MgZn2CdS2Se2 [Pm] by PBEsol+U -> ΔH_mix relative to MgCd3S2Se2 (Pm) and MgZn3S2Se2 (Pm) -2.564 meV/atom